Ziman's formula (on r²SCAN's electron-phonon coupling, with PBEsol's spin-orbit correction) gives Ta2Mo (#129) a (1/ρ)(dρ/dT) of the phonon-limited resistivity at room temperature in r2SCAN with any SOC correction of 0.358 % per K.
Ziman's formula (on r²SCAN's electron-phonon coupling, with PBEsol's spin-orbit correction) gives PaC (#225) a (1/ρ)(dρ/dT) of the phonon-limited resistivity at room temperature in r2SCAN with any SOC correction of 0.419 % per K.
Ziman's formula (on r²SCAN's electron-phonon coupling, with PBEsol's spin-orbit correction) gives TaW2 (#139) (spin-orbit: if heavy) a (1/ρ)(dρ/dT) of the phonon-limited resistivity at room temperature in r2SCAN with any SOC correction of 0.367 % per K.
Ziman's formula (on r²SCAN's electron-phonon coupling, with PBEsol's spin-orbit correction) gives ordered Hf0.25Zr0.75N (#166) a (1/ρ)(dρ/dT) of the phonon-limited resistivity at room temperature in r2SCAN with any SOC correction of 0.417 % per K.
Ziman's formula (on r²SCAN's electron-phonon coupling, with PBEsol's spin-orbit correction) predicts that Zr5Sn3N (#193) has a (1/ρ)(dρ/dT) of the phonon-limited resistivity at room temperature in r2SCAN with any SOC correction of 0.366 % per K.
Ziman's formula (on r²SCAN's electron-phonon coupling, with PBEsol's spin-orbit correction) predicts that HfCuSi2 (#129) has a (1/ρ)(dρ/dT) of the phonon-limited resistivity at room temperature in r2SCAN with any SOC correction of 0.394 % per K.
Ziman's formula (on r²SCAN's electron-phonon coupling, with PBEsol's spin-orbit correction) gives Pd2PtAg (#47) (spin-orbit: if heavy) a (1/ρ)(dρ/dT) of the phonon-limited resistivity at room temperature in r2SCAN with any SOC correction of 0.351 % per K.
Ziman's formula (on r²SCAN's electron-phonon coupling, with PBEsol's spin-orbit correction) predicts that Zr5Sn3O (#193) has a (1/ρ)(dρ/dT) of the phonon-limited resistivity at room temperature in r2SCAN with any SOC correction of 0.366 % per K.